With r²SCAN+rVV10, we obtain for Sr3IrO6 (P21/c) an E_f of -2.34 eV per atom. Calculations on tungsten ditelluride (WTe2) (Pmn21, no. 31) with r²SCAN+rVV10 yield a barrier height for layer gliding of 3.33 meV/Å^2 and an energy barrier for interlayer sliding at the more resistant gap if two exist of 3.33 meV/Å^2. Calculations on a (110) slab of MgBeSi2P4 (I-4, no. 82) with r²SCAN+rVV10 (remark: from the mean of two faces 0.8 eV apart) yield an electron affinity χ from a semilocal functional of 4.17 eV and an IE (semilocal DFT) of 5.69 eV. Calculations on InSbS4 (P2/m, no. 10) with DFT-HSE06 yield a calculated lowest direct bandgap of 1.48 eV and a calculated band-gap energy (incl. SOC) of 1.12 eV. With DFT-r2SCAN, we obtain for a neutral N vacancy defect in CaInN (P4/nmm, no. 129) a vacancy-induced Δμ_tot of 0.00 Bohr magnetons. With DFT-HSE06, we obtain for Ga7AlP8 (F-43m, no. 216) a calculated band-gap energy (incl. SOC) of 2.22 eV. With DFT-r2SCAN, we obtain for PdCu2 (P-3m1, no. 164) a cell volume per atom of 12.8 Å³/atom. With r²SCAN+rVV10, we obtain for a (10-2) slab of CaGa(HAsO4)(AsO4)·2H2O (P21, no. 4) a surface energy of 0.65 J/m2.